crystal	space group	case	functional	remark	result
hafnium zirconate	Pc, #7	(Sr(Hf)–Ti(Hf)) defect complex, compositionally ordered alloy	HSE06 hybrid DFT	the host may rearrange around Sr_Hf–Ti_Hf(+1); a lower state of Sr_Hf–Ti_Hf(+1) may be missing; shallow levels aren't counted	highest stable q 1 e
monoclinic zirconium(IV) oxide	-	(Ge(Zr)–Ti(Zr)) defect complex	HSE06 hybrid DFT	the host may rearrange around Ge_Zr–Ti_Zr(+2); shallow levels aren't counted	highest stable q 2 e
m-hafnium(IV) oxide	-	(Lu(Hf)–V(O)) defect complex	HSE06 hybrid DFT	shallow levels aren't counted	highest stable q 1 e; most negative thermodynamically stable charge state -2 e
α-Al2O3	R-3c	Cl on O's site next to Mg on Al's site	HSE06 hybrid DFT	shallow levels aren't counted	highest stable q 2 e; most negative thermodynamically stable charge state 0 e
anatase titanium(IV) oxide	-	(N(O)–Y(Ti)) defect complex	HSE06 hybrid DFT	N_O–Y_Ti(+6) may not be converged; the host may rearrange around N_O–Y_Ti(+6); shallow levels aren't counted	highest stable q 6 e
wurtzite aluminium nitride	P63mc, #186	(Mg(Al)–S(N)) defect complex	HSE06 hybrid DFT	shallow levels aren't counted	highest stable q 1 e; most negative thermodynamically stable charge state 0 e
wurtzite gallium mononitride	-	(C(N)–V(Ga)) defect complex	HSE06 hybrid DFT	C_N–v_Ga(+4) can rearrange into a lower defect; C_N–v_Ga can rearrange into a lower defect; shallow levels aren't counted	highest stable q 4 e
CuAu-I ordered InGaAs2	-	(Zn(Ga)–V(As)) defect complex, compositionally ordered alloy	HSE06 hybrid DFT	shallow levels aren't counted	highest stable q 2 e; most negative thermodynamically stable charge state 0 e